Calculated properties

With LDA (VWN), we obtain for the (110) surface of rock-salt zirconium nitride in Fm-3m (9.7 Å thick film) (remark: doubtful: it includes the strain energy of another functional's geometry) a surface energy of 2.99 J/m2.
Calculations on the (110) surface of AlRu2Nb in P4/mmm (11.0 Å thick film) with GGA-PBE yield a surface energy of 2.17 J/m2.